DFT results

Task: estimate the r2SCAN result for nickel replacing silicon at the Shockley partial of 90° character in Si in Fd-3m, cubic (Burgers vector 1/6⟨112⟩, line along ⟨110⟩, glide plane (111), core structure: glide set, with the double-period reconstruction, one defect per 15.4 Å of line).
Answer: distance from Ni to its nearest atom (in the bulk, charge -1) 2.25 Å, Löwdin charge of Ni (in the bulk, charge -1) 0.61 e and Hirshfeld moment of Ni (in the bulk, charge -1) 1.00 μB